formula	symmetry	theory	result
K2CdZnF6	Fm-3m	r2SCAN	E_form -2.8 eV per atom
Mo₇Ge	Pm3̄	MACE-MPA-0 (machine-learned potential)	modulus of rigidity (Hill average) 76.53 GPa; E_Hill 209.8 GPa; elastic stiffness constant C11 421.6 GPa; elastic stiffness constant C12 194.3 GPa; elastic stiffness constant C44 58.45 GPa; Poisson's ratio (Voigt–Reuss–Hill average) 0.370
TaIrGa5	P4/mmm	HSE06	calculated band gap 0.0 eV
TaNb₂Se₆H₃	Cm	PBEsol+DMFT	long-time d-shell moment in the paramagnet (maximum over sites) 0.001 μB; maximum instantaneous local moment of a d shell 1.664 μB